{"compound": "reaction Mo(N(CH3)2)* → Mo(CH3NCH2)* + H* on hexagonal MoSi2(10-11)", "method": "non-spin-polarized r2SCAN+rVV10//rev-vdW-DF2", "remark": "the same calculation in rev-vdW-DF2 missed its lab check; these minima needn't be the lowest", "intrinsic forward barrier from the minimum immediately before the transition state [eV]": 0.599, "Ea,rev from the local minimum directly following the TS [eV]": 0.254}
{"compound": "CHNH(ads) → HCN(ads) + H(ads) on the Ru(10-11) surface", "method": "non-spin-polarized r2SCAN+rVV10//rev-vdW-DF2 in VASP", "remark": "the same calculation in rev-vdW-DF2 missed its lab check; these minima needn't be the lowest", "intrinsic forward barrier from the minimum immediately before the transition state [eV]": 1.171, "Ea,rev from the local minimum directly following the TS [eV]": 1.091}
{"compound": "ZnCl2(ads) → ZnCl(ads) + Cl(ads) on the Cu(111) surface", "method": "non-spin-polarized r2SCAN+rVV10//rev-vdW-DF2", "remark": "the same calculation in rev-vdW-DF2 missed its lab check; these minima needn't be the lowest", "intrinsic forward barrier from the minimum immediately before the transition state [eV]": -0.005, "Ea,rev from the local minimum directly following the TS [eV]": 0.355}
{"compound": "reaction Al(N(CH3)2)(CH3O)* → Al(CH3O)* + N(CH3)2* on Al3Ta(110)", "method": "non-spin-polarized r2SCAN+rVV10//rev-vdW-DF2", "remark": "the same calculation in rev-vdW-DF2 missed its lab check; these minima needn't be the lowest", "intrinsic forward barrier from the minimum immediately before the transition state [eV]": 0.897, "Ea,rev from the local minimum directly following the TS [eV]": 0.604}
{"compound": "elementary step H2O* + I* → HI* + OH* on Mo(111)", "method": "non-spin-polarized r2SCAN+rVV10//rev-vdW-DF2 in VASP", "remark": "the same calculation in rev-vdW-DF2 missed its lab check; these minima needn't be the lowest", "intrinsic forward barrier from the minimum immediately before the transition state [eV]": 1.711, "Ea,rev from the local minimum directly following the TS [eV]": 0.037}
{"compound": "CH3N(CH3)CH2CHN(CH3)CH3* → CH3N(CH3)CH2CHN(CH2)CH3* + H* on NiSi2(111)", "method": "non-spin-polarized r2SCAN+rVV10//rev-vdW-DF2 in VASP", "remark": "the same calculation in rev-vdW-DF2 missed its lab check; these minima needn't be the lowest", "intrinsic forward barrier from the minimum immediately before the transition state [eV]": 1.080, "Ea,rev from the local minimum directly following the TS [eV]": 0.164}
{"compound": "reaction Al(N(CH3)2)F2* → AlF2* + N(CH3)2* on NiAl(110)", "method": "non-spin-polarized r2SCAN+rVV10//rev-vdW-DF2 in VASP", "remark": "the same calculation in rev-vdW-DF2 missed its lab check; these minima needn't be the lowest", "intrinsic forward barrier from the minimum immediately before the transition state [eV]": 0.433, "Ea,rev from the local minimum directly following the TS [eV]": 0.027}
{"compound": "reaction RuH(PF3)2* → Ru(PF3)2* + H* on CsCl-type RuSi(110)", "method": "non-spin-polarized r2SCAN+rVV10//rev-vdW-DF2", "remark": "the same calculation in rev-vdW-DF2 missed its lab check; these minima needn't be the lowest", "intrinsic forward barrier from the minimum immediately before the transition state [eV]": 0.664, "Ea,rev from the local minimum directly following the TS [eV]": 0.019}
{"compound": "reaction CH* → C* + H* on C54-TiSi2(131)", "method": "non-spin-polarized r2SCAN+rVV10//rev-vdW-DF2", "remark": "the same calculation in rev-vdW-DF2 missed its lab check; these minima needn't be the lowest", "intrinsic forward barrier from the minimum immediately before the transition state [eV]": 1.538, "Ea,rev from the local minimum directly following the TS [eV]": 0.540}
{"compound": "reaction AlH2(Me-amd)* → AlH(Me-amd)* + H* on IrAl(110)", "system": "Me-amd: N,N'-dimethylacetamidinate", "method": "non-spin-polarized r2SCAN+rVV10//rev-vdW-DF2 in VASP", "remark": "the same calculation in rev-vdW-DF2 missed its lab check; these minima needn't be the lowest", "intrinsic forward barrier from the minimum immediately before the transition state [eV]": 0.173, "Ea,rev from the local minimum directly following the TS [eV]": 0.018}
{"compound": "CH3C(C)CH(ads) → CH3C(C)C(ads) + H(ads) on the Rh(111) surface", "method": "non-spin-polarized r2SCAN+rVV10//rev-vdW-DF2", "remark": "the same calculation in rev-vdW-DF2 missed its lab check; these minima needn't be the lowest", "intrinsic forward barrier from the minimum immediately before the transition state [eV]": 0.719, "Ea,rev from the local minimum directly following the TS [eV]": 0.611}
{"compound": "the reaction NH* + O* → OH* + N* on ScSi(010)", "method": "non-spin-polarized r2SCAN+rVV10//rev-vdW-DF2", "remark": "the same calculation in rev-vdW-DF2 missed its lab check; these minima needn't be the lowest", "intrinsic forward barrier from the minimum immediately before the transition state [eV]": 0.594, "Ea,rev from the local minimum directly following the TS [eV]": 0.240}
{"compound": "the reaction CH3C(CH)OH* → CH3C(C)OH* + H* on Ir(211)", "method": "non-spin-polarized r2SCAN+rVV10//rev-vdW-DF2", "remark": "the same calculation in rev-vdW-DF2 missed its lab check; these minima needn't be the lowest", "intrinsic forward barrier from the minimum immediately before the transition state [eV]": 0.687, "Ea,rev from the local minimum directly following the TS [eV]": 0.477}
{"compound": "MoCl2* → MoCl* + Cl* on Mo3Si(110)", "method": "non-spin-polarized r2SCAN+rVV10//rev-vdW-DF2", "remark": "the same calculation in rev-vdW-DF2 missed its lab check; these minima needn't be the lowest", "intrinsic forward barrier from the minimum immediately before the transition state [eV]": 0.082, "Ea,rev from the local minimum directly following the TS [eV]": 0.164}
{"compound": "the reaction SiH2I2* → SiH2I* + I* on CoSi2(111)", "method": "non-spin-polarized r2SCAN+rVV10//rev-vdW-DF2", "remark": "the same calculation in rev-vdW-DF2 missed its lab check; these minima needn't be the lowest", "intrinsic forward barrier from the minimum immediately before the transition state [eV]": 0.144, "Ea,rev from the local minimum directly following the TS [eV]": 1.313}
{"compound": "Al(CH3)2ClI* → Al(CH3)2I* + Cl* on Al3Sc(111)", "method": "non-spin-polarized r2SCAN+rVV10//rev-vdW-DF2", "remark": "the same calculation in rev-vdW-DF2 missed its lab check; these minima needn't be the lowest", "intrinsic forward barrier from the minimum immediately before the transition state [eV]": 0.329, "Ea,rev from the local minimum directly following the TS [eV]": 0.464}
{"compound": "SiClF3* → SiClF2* + F* on NbSi2(10-12)", "method": "non-spin-polarized r2SCAN+rVV10//rev-vdW-DF2 in VASP", "remark": "the same calculation in rev-vdW-DF2 missed its lab check; these minima needn't be the lowest", "intrinsic forward barrier from the minimum immediately before the transition state [eV]": 0.673, "Ea,rev from the local minimum directly following the TS [eV]": 0.326}
{"compound": "reaction Ni(CH2CHCH2)(Cp)* → Ni(Cp)* + CH2CHCH2* on δ-Ni2Si(100)", "method": "non-spin-polarized r2SCAN+rVV10//rev-vdW-DF2 in VASP", "remark": "the same calculation in rev-vdW-DF2 missed its lab check; these minima needn't be the lowest", "intrinsic forward barrier from the minimum immediately before the transition state [eV]": 0.215, "Ea,rev from the local minimum directly following the TS [eV]": 0.538}
{"compound": "elementary step CH3C(CH)CH2* + O* → CH3C(CH)CH* + OH* on W(110)", "method": "non-spin-polarized r2SCAN+rVV10//rev-vdW-DF2", "remark": "the same calculation in rev-vdW-DF2 missed its lab check; these minima needn't be the lowest", "intrinsic forward barrier from the minimum immediately before the transition state [eV]": 1.001, "Ea,rev from the local minimum directly following the TS [eV]": 0.391}
{"compound": "reaction CH3CHNCH3* → CH3CNCH3* + H* on MnP-type RhSi(011)", "method": "non-spin-polarized r2SCAN+rVV10//rev-vdW-DF2 in VASP", "remark": "the same calculation in rev-vdW-DF2 missed its lab check; these minima needn't be the lowest", "intrinsic forward barrier from the minimum immediately before the transition state [eV]": 0.331, "Ea,rev from the local minimum directly following the TS [eV]": 0.926}
{"compound": "reaction AlCpI* → Al(Cp)* + I* on RhAl(110)", "method": "non-spin-polarized r2SCAN+rVV10//rev-vdW-DF2 in VASP", "remark": "the same calculation in rev-vdW-DF2 missed its lab check; these minima needn't be the lowest", "intrinsic forward barrier from the minimum immediately before the transition state [eV]": 0.119, "Ea,rev from the local minimum directly following the TS [eV]": 1.202}
{"compound": "SiHF* → SiF* + H* on ZrSi2(021)", "method": "non-spin-polarized r2SCAN+rVV10//rev-vdW-DF2", "remark": "the same calculation in rev-vdW-DF2 missed its lab check; these minima needn't be the lowest", "intrinsic forward barrier from the minimum immediately before the transition state [eV]": 0.004, "Ea,rev from the local minimum directly following the TS [eV]": 0.041}
{"compound": "the reaction CCCHCCF* → CCCHCC* + F* on θ-CuAl2(001)", "method": "non-spin-polarized r2SCAN+rVV10//rev-vdW-DF2 in VASP", "remark": "the same calculation in rev-vdW-DF2 missed its lab check; these minima needn't be the lowest", "intrinsic forward barrier from the minimum immediately before the transition state [eV]": 0.297, "Ea,rev from the local minimum directly following the TS [eV]": 1.932}
{"compound": "reaction MoO(NH)Cl2* → MoOCl2* + NH* on β-Mo2N(001)", "method": "non-spin-polarized r2SCAN+rVV10//rev-vdW-DF2", "remark": "the same calculation in rev-vdW-DF2 missed its lab check; these minima needn't be the lowest", "intrinsic forward barrier from the minimum immediately before the transition state [eV]": 1.477, "Ea,rev from the local minimum directly following the TS [eV]": 0.945}
{"compound": "CH2C(CH2)N* dissociation into CH2CN* and CH2* on the NiSi(111) surface", "method": "non-spin-polarized r2SCAN+rVV10//rev-vdW-DF2", "remark": "the same calculation in rev-vdW-DF2 missed its lab check; these minima needn't be the lowest", "intrinsic forward barrier from the minimum immediately before the transition state [eV]": 1.091, "Ea,rev from the local minimum directly following the TS [eV]": 0.226}
{"compound": "the reaction CH2NH* → CH2N* + H* on IrSi(011)", "method": "non-spin-polarized r2SCAN+rVV10//rev-vdW-DF2 in VASP", "remark": "the same calculation in rev-vdW-DF2 missed its lab check; these minima needn't be the lowest", "intrinsic forward barrier from the minimum immediately before the transition state [eV]": 0.879, "Ea,rev from the local minimum directly following the TS [eV]": 0.742}
{"compound": "SiH3Br* → SiH2Br* + H* on HfSi(210)", "method": "non-spin-polarized r2SCAN+rVV10//rev-vdW-DF2 in VASP", "remark": "the same calculation in rev-vdW-DF2 missed its lab check; these minima needn't be the lowest", "intrinsic forward barrier from the minimum immediately before the transition state [eV]": 0.168, "Ea,rev from the local minimum directly following the TS [eV]": 0.368}
{"compound": "the reaction HCHO* → CH2* + O* on RuAl(100)", "method": "non-spin-polarized r2SCAN+rVV10//rev-vdW-DF2", "remark": "the same calculation in rev-vdW-DF2 missed its lab check; these minima needn't be the lowest", "intrinsic forward barrier from the minimum immediately before the transition state [eV]": 0.868, "Ea,rev from the local minimum directly following the TS [eV]": 1.395}
{"compound": "the reaction CH3CH2CHC* → CH3CHCHC* + H* on TiSi(210)", "method": "non-spin-polarized r2SCAN+rVV10//rev-vdW-DF2 in VASP", "remark": "the same calculation in rev-vdW-DF2 missed its lab check; these minima needn't be the lowest", "intrinsic forward barrier from the minimum immediately before the transition state [eV]": 0.361, "Ea,rev from the local minimum directly following the TS [eV]": 0.038}
{"compound": "TaBr5* → TaBr4* + Br* on TaSi2(10-12)", "method": "non-spin-polarized r2SCAN+rVV10//rev-vdW-DF2 in VASP", "remark": "the same calculation in rev-vdW-DF2 missed its lab check; these minima needn't be the lowest", "intrinsic forward barrier from the minimum immediately before the transition state [eV]": 0.016, "Ea,rev from the local minimum directly following the TS [eV]": 0.139}
{"compound": "reaction Ti(N(CH3)2)Cl2* → Ti(N(CH3)2)Cl* + Cl* on TiN(100)", "method": "non-spin-polarized r2SCAN+rVV10//rev-vdW-DF2 in VASP", "remark": "the same calculation in rev-vdW-DF2 missed its lab check; these minima needn't be the lowest", "intrinsic forward barrier from the minimum immediately before the transition state [eV]": 0.857, "Ea,rev from the local minimum directly following the TS [eV]": 0.290}
{"compound": "the reaction SiHCl3* → SiHCl2* + Cl* on tetragonal WSi2(112)", "method": "non-spin-polarized r2SCAN+rVV10//rev-vdW-DF2", "remark": "the same calculation in rev-vdW-DF2 missed its lab check; these minima needn't be the lowest", "intrinsic forward barrier from the minimum immediately before the transition state [eV]": 0.596, "Ea,rev from the local minimum directly following the TS [eV]": 2.072}